First-principles data

At the r²SCAN level, the Na-N pair (NaMg–NO) in MgO (charge +4, Cs symmetry, atom: the defect's N, with 3 O, 3 Mg and 1 Na as neighbours) shows an on-site force constant along the stiffest axis (all other atoms fixed) of 35.0 eV/Å², an on-site force constant along the intermediate principal axis (all other atoms fixed) of 21.8 eV/Å² and a lowest eigenvalue of the single-atom Hessian (all other atoms frozen) of 20.5 eV/Å².
According to r²SCAN, a Li interstitial (Li<sub>i</sub>) in β-Ga<sub>2</sub>O<sub>3</sub> in C2/m (charge +1, Cs symmetry, atom: the defect's Li, with 4 O and 4 Ga as neighbours) has an on-site force constant along the stiffest axis (all other atoms fixed) of 16.7 eV/Å², an on-site force constant along the intermediate principal axis (all other atoms fixed) of 6.41 eV/Å² and a lowest eigenvalue of the single-atom Hessian (all other atoms frozen) of 2.94 eV/Å².
According to r²SCAN, B on Si's site next to Ga on Si's site in 4H-SiC in P63mc (4H polytype, charge -1, C1 symmetry, atom: the defect's B, with 4 C as neighbours) has an on-site force constant along the stiffest axis (all other atoms fixed) of 17.0 eV/Å², an on-site force constant along the intermediate principal axis (all other atoms fixed) of 14.9 eV/Å² and a lowest eigenvalue of the single-atom Hessian (all other atoms frozen) of 9.10 eV/Å².
At the r²SCAN level, the H-Al pair (H<sub>i</sub>–Al<sub>Zn</sub>) in ZnTe (charge 0, C3v symmetry, atom: the defect's H, with 1 Al as neighbours) shows an on-site force constant along the stiffest axis (all other atoms fixed) of 11.5 eV/Å², an on-site force constant along the intermediate principal axis (all other atoms fixed) of 1.89 eV/Å², a lowest eigenvalue of the single-atom Hessian (all other atoms frozen) of 1.89 eV/Å² and a H − D isotopic difference in harmonic zero-point vibrational energy (ZPVE) of 57 meV.
At the r²SCAN level, the vacancy-N pair (VW–NS) in 2H-WS<sub>2</sub> in P6<sub>3</sub>/mmc (2H polytype, at the measured lattice, charge 0, Cs symmetry, atom: the defect's N, with 1 S and 2 W as neighbours) shows an on-site force constant along the stiffest axis (all other atoms fixed) of 19.8 eV/Å², an on-site force constant along the intermediate principal axis (all other atoms fixed) of 11.7 eV/Å² and a lowest eigenvalue of the single-atom Hessian (all other atoms frozen) of 4.97 eV/Å².
According to r²SCAN, N on B's site in BN in F-43m (charge -1, Cs symmetry, atom: the defect's N, with 2 N as neighbours) has an on-site force constant along the stiffest axis (all other atoms fixed) of 33.6 eV/Å², an on-site force constant along the intermediate principal axis (all other atoms fixed) of 28.8 eV/Å² and a lowest eigenvalue of the single-atom Hessian (all other atoms frozen) of 15.8 eV/Å².
At the r²SCAN level, the Ni-S pair (Ni<sub>i</sub>–S<sub>Si</sub>) in Si (charge 0, Cs symmetry, atom: the defect's S, with 1 Ni and 3 Si as neighbours) shows an on-site force constant along the stiffest axis (all other atoms fixed) of 14.8 eV/Å², an on-site force constant along the intermediate principal axis (all other atoms fixed) of 6.05 eV/Å² and a lowest eigenvalue of the single-atom Hessian (all other atoms frozen) of 4.90 eV/Å².
According to r²SCAN, the P-B pair (PSi–BGe) in zinc-blende SiGe (an ordered alloy, charge 0, C3v symmetry, atom: the defect's P, with 1 B and 3 Ge as neighbours) has an on-site force constant along the stiffest axis (all other atoms fixed) of 11.3 eV/Å², an on-site force constant along the intermediate principal axis (all other atoms fixed) of 11.2 eV/Å² and a lowest eigenvalue of the single-atom Hessian (all other atoms frozen) of 10.5 eV/Å².
At the r²SCAN level, the Si-O pair (SiGa–OP) in GaP (charge 0, Cs symmetry, atom: the defect's O, with 1 Si and 1 Ga as neighbours) shows an on-site force constant along the stiffest axis (all other atoms fixed) of 32.5 eV/Å², an on-site force constant along the intermediate principal axis (all other atoms fixed) of 4.37 eV/Å² and a lowest eigenvalue of the single-atom Hessian (all other atoms frozen) of 2.76 eV/Å².
At the r²SCAN level, the O-C pair (OP–CP) in InP (charge 0, Cs symmetry, atom: the defect's C, with 4 In as neighbours) (remark: the structure may be metastable in r2SCAN) shows an on-site force constant along the stiffest axis (all other atoms fixed) of 13.5 eV/Å², an on-site force constant along the intermediate principal axis (all other atoms fixed) of 11.8 eV/Å² and a lowest eigenvalue of the single-atom Hessian (all other atoms frozen) of 9.72 eV/Å².
According to r²SCAN, N on O's site next to Si on Zr's site in monoclinic ZrO2 in P21/c (charge -1, at a 4-fold site of O, C1 symmetry, atom: the defect's N, with 1 Si, 3 Zr and 4 O as neighbours) has an on-site force constant along the stiffest axis (all other atoms fixed) of 25.6 eV/Å², an on-site force constant along the intermediate principal axis (all other atoms fixed) of 13.0 eV/Å² and a lowest eigenvalue of the single-atom Hessian (all other atoms frozen) of 12.1 eV/Å².
At the r²SCAN level, the O-La pair (O<sub>i</sub>–La<sub>Al</sub>) in α-Al<sub>2</sub>O<sub>3</sub> (charge 0, C1 symmetry, atom: the defect's O, with 1 O, 1 Al and 1 La as neighbours) shows an on-site force constant along the stiffest axis (all other atoms fixed) of 41.4 eV/Å², an on-site force constant along the intermediate principal axis (all other atoms fixed) of 24.9 eV/Å² and a lowest eigenvalue of the single-atom Hessian (all other atoms frozen) of 8.68 eV/Å².
According to r²SCAN, the N-Hf pair (NO–HfLa) in A-La<sub>2</sub>O<sub>3</sub> (charge 0, at a 4-fold site of O, C3v symmetry, atom: the defect's N, with 1 Hf, 3 La and 3 O as neighbours) has an on-site force constant along the stiffest axis (all other atoms fixed) of 24.4 eV/Å², an on-site force constant along the intermediate principal axis (all other atoms fixed) of 12.1 eV/Å² and a lowest eigenvalue of the single-atom Hessian (all other atoms frozen) of 12.1 eV/Å².
According to r²SCAN, O on Sb's site in zinc-blende GaSb in F-43m (charge +1, C3v symmetry, atom: the defect's O, with 3 Ga as neighbours) has an on-site force constant along the stiffest axis (all other atoms fixed) of 7.56 eV/Å², an on-site force constant along the intermediate principal axis (all other atoms fixed) of 7.51 eV/Å² and a lowest eigenvalue of the single-atom Hessian (all other atoms frozen) of 3.33 eV/Å².
At the r²SCAN level, the B-B pair (BC–BC) in cubic C in Fd-3m (charge 0, D3d symmetry, atom: the other of the defect's two B, with 3 C and 1 B as neighbours) shows an on-site force constant along the stiffest axis (all other atoms fixed) of 44.1 eV/Å², an on-site force constant along the intermediate principal axis (all other atoms fixed) of 43.0 eV/Å² and a lowest eigenvalue of the single-atom Hessian (all other atoms frozen) of 16.9 eV/Å².
At the r²SCAN level, the H-C pair (H<sub>i</sub>–C<sub>O</sub>) in o-HfO<sub>2</sub> in Pca2<sub>1</sub> (charge +3, at a 3-fold site of O, C1 symmetry, atom: the defect's C, with 1 H, 2 O and 3 Hf as neighbours) shows an on-site force constant along the stiffest axis (all other atoms fixed) of 46.2 eV/Å², an on-site force constant along the intermediate principal axis (all other atoms fixed) of 30.5 eV/Å² and a lowest eigenvalue of the single-atom Hessian (all other atoms frozen) of 24.3 eV/Å².
According to r²SCAN, the Ti-O pair (TiAl–ON) in AlN (charge -1, C1 symmetry, atom: the defect's O, with 3 Al and 1 Ti as neighbours) has an on-site force constant along the stiffest axis (all other atoms fixed) of 22.0 eV/Å², an on-site force constant along the intermediate principal axis (all other atoms fixed) of 12.8 eV/Å² and a lowest eigenvalue of the single-atom Hessian (all other atoms frozen) of 10.8 eV/Å².
At the r²SCAN level, the Cu-C pair (Cu<sub>i</sub>–C<sub>Si</sub>) in alpha-quartz SiO<sub>2</sub> (charge 0, C1 symmetry, atom: the defect's C, with 2 O and 1 Cu as neighbours) shows an on-site force constant along the stiffest axis (all other atoms fixed) of 56.8 eV/Å², an on-site force constant along the intermediate principal axis (all other atoms fixed) of 52.8 eV/Å² and a lowest eigenvalue of the single-atom Hessian (all other atoms frozen) of 5.70 eV/Å².
According to r²SCAN, the Si-Si pair (SiGe–SiGe) in alpha-quartz GeO<sub>2</sub> in P3<sub>1</sub>21 (charge 0, C1 symmetry, atom: the other of the defect's two Si, with 4 O as neighbours) has an on-site force constant along the stiffest axis (all other atoms fixed) of 49.3 eV/Å², an on-site force constant along the intermediate principal axis (all other atoms fixed) of 44.3 eV/Å² and a lowest eigenvalue of the single-atom Hessian (all other atoms frozen) of 42.6 eV/Å².
At the r²SCAN level, Zr on Y's site next to interstitial O in cubic Y2O3 in Ia-3 (charge -1, C1 symmetry, atom: the defect's O, with 1 Zr, 3 Y and 6 O as neighbours) shows an on-site force constant along the stiffest axis (all other atoms fixed) of 17.9 eV/Å², an on-site force constant along the intermediate principal axis (all other atoms fixed) of 14.6 eV/Å² and a lowest eigenvalue of the single-atom Hessian (all other atoms frozen) of 10.3 eV/Å².
According to r²SCAN, the vacancy-Be pair (VN–BeGa) in GaN (charge +2, Cs symmetry, atom: the defect's Be, with 3 N as neighbours) has an on-site force constant along the stiffest axis (all other atoms fixed) of 15.8 eV/Å², an on-site force constant along the intermediate principal axis (all other atoms fixed) of 14.7 eV/Å² and a lowest eigenvalue of the single-atom Hessian (all other atoms frozen) of 9.68 eV/Å².
At the r²SCAN level, the B-B pair (BBe–BBe) in wurtzite BeO in P6<sub>3</sub>mc (charge 0, C1 symmetry, atom: the defect's B with the shorter distance to its nearest O, with 3 O and 1 B as neighbours) shows an on-site force constant along the stiffest axis (all other atoms fixed) of 40.5 eV/Å², an on-site force constant along the intermediate principal axis (all other atoms fixed) of 23.6 eV/Å² and a lowest eigenvalue of the single-atom Hessian (all other atoms frozen) of 18.5 eV/Å².